LaY2Lu3O9 [Cm] / MACE-MPA-0 (machine-learned potential) (remark: without LO-TO splitting) / highest optical phonon frequency at Γ: 590 1/cm